Computed values

Task: estimate the SOGGA result for the (110) surface of TiNb [P4/mmm] (7.2 Å film).
Answer: workfunction 4.79 eV